First-principles data

1. the aqueous cleavage of the Si-Ge bond of Si(GeH3)(OH)2-GeH3 (a cluster model of SiGe) by HF, 6 further explicit waters, etchant at 1 mol/L, associative path: PBE0-D3(BJ)/SMD//B3LYP-D4 (remark: this method missed its lab check; the change with temperature is unreliable; ωB97M-V's barriers for Ge and SiGe are far above those from measured etch rates) log10 k (Eyring, per bond, k in s⁻¹, 80 °C, 1 M etchant) 2.6
2. the aqueous cleavage of the Ga-O bond of Ga(OH)2(H2O)-OZn(OH)(H2O)2 (a cluster model of an oxide of In, Ga, Zn or Sn, such as IGZO or ITO) by OH⁻, 3 further explicit waters, etchant at 1 mol/L, hydrolysis: PBE0-D3(BJ)/SMD//B3LYP-D4 (remark: this method missed its lab check; the change with temperature is unreliable; the metal has fewer neighbors than in many solids, so may react far more easily than its film; the metal may hold too few waters; ωB97M-V's barriers on metals are below measured ones; forms with a further bridge, which can be much lower, were left out) log10 k (Eyring, per bond, k in s⁻¹, 80 °C, 1 M etchant) 8.3
3. Si-O bond breaking by HF₂⁻(aq) in SiO₂ modeled as a SiF₃-OSi(OH)₃ cluster, no further explicit waters, etchant at 1 mol/L, associative path: ωB97M-V/C-PCM//B3LYP-D4 (remark: this method missed its lab check; the change with temperature is unreliable; with so few waters the barrier may be far off) log10 k (Eyring, per bond, k in s⁻¹, 80 °C, 1 M etchant) 3.9
4. Si nitride Si-N scission by H₃PO₄ (Si(OH)₃-NHSiH₃ cluster, aqueous phase), 2 further explicit waters, etchant at 1 mol/L, associative path: PBE0-D3(BJ)/SMD//B3LYP-D4 (remark: this method missed its lab check; the change with temperature is unreliable; ωB97M-V's Si-N barriers are far below those from measured etch rates) log10 k (Eyring, per bond, k in s⁻¹, 80 °C, 1 M etchant) 6.0, log10 k (Eyring, per bond, k in s⁻¹, 160 °C, 1 M etchant) 5.4
5. the aqueous cleavage of the Si-C bond of SiF3-CH=CH2 (a cluster model of a low-k film, as made or after a plasma) by OH⁻, 3 further explicit waters, etchant at 1 mol/L, associative path: PBE0-D3(BJ)/SMD//B3LYP-D4 (remark: this method missed its lab check; the change with temperature is unreliable) log10 k (Eyring, per bond, k in s⁻¹, 80 °C, 1 M etchant) -5.8
6. the aqueous cleavage of the Si-H bond of Si-H at a corner of a ten-atom cage cut from silicon and capped with H, as on a (111) face (a cluster model of silicon) by HF with H3O⁺, 3 further explicit waters, etchant at 1 mol/L, its parts already together, direct path with no adduct: r²SCAN-D4/SMD//B3LYP-D4 (remark: this method missed its lab check; the change with temperature is unreliable) decadic logarithm of the Eyring–Polanyi rate per bond in s⁻¹ at 80 °C with the pre-formed etchant complex at 1 mol dm⁻³ -7.8
7. the aqueous cleavage of the Ta-O bond of TaO(OH)2-OTaO(OH)2 (a cluster model of Ta2O5) by H3PO4, 2 further explicit waters, etchant at 1 mol/L, a path on which the metal first binds the new group: r²SCAN-D4/SMD//B3LYP-D4 (remark: this method missed its lab check; the change with temperature is unreliable; a lower path may exist; the metal has fewer neighbors than in many solids, so may react far more easily than its film; the metal may hold too few waters; ωB97M-V's barriers on metals are below measured ones; forms with a further bridge, which can be much lower, were left out) log10 k (Eyring, per bond, k in s⁻¹, 80 °C, 1 M etchant) 2.3, log10 k (Eyring, per bond, k in s⁻¹, 160 °C, 1 M etchant) 4.3
8. aqueous cleavage of the Si-Cl bond of Si(SiH3)3-Cl (a cluster model of silicon after a halogen's etch) by HO2⁻ (keeping its O-O bond), 3 further explicit waters, etchant at 1 mol/L, associative path: ωB97M-V/C-PCM//B3LYP-D4 (remark: this method missed its lab check; the change with temperature is unreliable; rough, as its top isn't a saddle) log10 k (Eyring, per bond, k in s⁻¹, 80 °C, 1 M etchant) 8.6
9. acid-promoted Si-O bond cleavage of Si(CH₂OH)(OH)₂-OSiH₃ by H₃O⁺ in aqueous solution, a cluster model for low-k dielectrics and silane monolayers, 3 further explicit waters, etchant at 1 mol/L, associative path: LC-ωPBE-D3(BJ)/SMD//B3LYP-D4 (remark: this method missed its lab check; the change with temperature is unreliable; probably too high, as the hydronium must stay beside the bond) log10 k (Eyring, per bond, k in s⁻¹, 80 °C, 1 M etchant) -0.9, log10 k (Eyring, per bond, k in s⁻¹, 160 °C, 1 M etchant) -0.2
10. Si-Si bond cleavage in SiF₃-SiH(SiH₃)₂ (a cluster model of silicon) by F⁻ in aqueous solution, 3 further explicit waters, etchant at 1 mol/L, associative path: ωB97M-V/C-PCM//B3LYP-D4 (remark: this method missed its lab check; the change with temperature is unreliable) log10 k (Eyring, per bond, k in s⁻¹, 80 °C, 1 M etchant) 5.3
11. aqueous cleavage of the Si-O bond of Si(CH=CH2)(CH3)2-OSiH3 (a cluster model of a silylated oxide or low-k film) by HF2⁻, 3 further explicit waters, etchant at 1 mol/L, associative path: PBE0-D3(BJ)/SMD//B3LYP-D4 (remark: this method missed its lab check; the change with temperature is unreliable) log10 k (Eyring, per bond, k in s⁻¹, 80 °C, 1 M etchant) -1.1
12. the aqueous cleavage of the Si-Si bond of Si(SiH3)(OH)2-SiH3 (a cluster model of silicon) by HF, 4 further explicit waters, etchant at 1 mol/L, associative path: DLPNO-CCSD(T)/CBS//B3LYP-D4 plus ωB97M-V/SMD solvation (remark: this method missed its lab check; the change with temperature is unreliable) log10 k (Eyring, per bond, k in s⁻¹, 80 °C, 1 M etchant) -0.7
13. aqueous cleavage of the Si-O bond of SiF-O at a corner of the prism Si6O9, on the edge between its two triangles, whose other corners bear H (a cluster model of SiO2) by water (helped by H3PO4), 3 further explicit waters, etchant at 1 mol/L, associative path: PBE0-D3(BJ)/SMD//B3LYP-D4 (remark: this method missed its lab check; the change with temperature is unreliable) log10 k (Eyring, per bond, k in s⁻¹, 80 °C, 1 M etchant) 1.7, log10 k (Eyring, per bond, k in s⁻¹, 160 °C, 1 M etchant) 1.8
14. cleavage of the Ti–O bond by HCl in water for the Ti(OH)F₂-OTi(OH)₃ cluster model of TiO₂, 3 further explicit waters, etchant at 1 mol/L, its parts already together, a path on which the metal first binds the new group: ωB97M-V/C-PCM//B3LYP-D4 (remark: this method missed its lab check; the change with temperature is unreliable; the vibrations don't confirm a saddle; the metal has fewer neighbors than in many solids, so may react far more easily than its film; the metal may hold too few waters; ωB97M-V's barriers on metals are below measured ones; forms with a further bridge, which can be much lower, were left out) decadic logarithm of the Eyring–Polanyi rate per bond in s⁻¹ at 80 °C with the pre-formed etchant complex at 1 mol dm⁻³ 4.5
15. Si-N bond breaking by H2O (NH₃-assisted, aqueous, Si3N4 cluster model Si(NH₂)(OH)₂-NHSiH₃), 3 further explicit waters, etchant at 1 mol/L, associative path: PBE0-D3(BJ)/SMD//B3LYP-D4 (remark: this method missed its lab check; the change with temperature is unreliable; ωB97M-V's Si-N barriers are far below those from measured etch rates) log10 k (Eyring, per bond, k in s⁻¹, 80 °C, 1 M etchant) 4.0
16. the aqueous cleavage of the Si-O bond of SiF-O at a corner of the prism Si6O9, on the edge between its two triangles, whose other corners bear H (a cluster model of SiO2) by OH⁻, 3 further explicit waters, etchant at 1 mol/L, associative path: ωB97M-V/C-PCM//B3LYP-D4 (remark: this method missed its lab check; the change with temperature is unreliable) log10 k (Eyring, per bond, k in s⁻¹, 80 °C, 1 M etchant) 4.2